First-principles data

Crystal & Space group & Method & Result \\
\hline
KCu4AsS4 & P21, No. 4 & DFT-r2SCAN & shortest Cu–S distance 2.19 Å; shortest As–S distance 2.25 Å; shortest K–S distance 3.13 Å \\
C11H18N2O2 & P-1, No. 2 & r2SCAN+rVV10 & shortest H–N distance 1.03 Å; shortest C–H distance 1.09 Å; shortest C–O distance 1.24 Å; shortest C–N distance 1.34 Å; nearest-neighbour spacing d(C–C) 1.51 Å \\
Sc11Mg9Rh4 & Cmmm & DFT-r2SCAN & shortest Sc–Rh distance 2.65 Å; shortest Mg–Rh distance 2.87 Å; shortest Sc–Mg distance 3.01 Å \\
V3Ir2Ga3 & P-62m, No. 189 & DFT-r2SCAN & shortest V–Ir distance 2.59 Å; shortest V–Ga distance 2.70 Å \\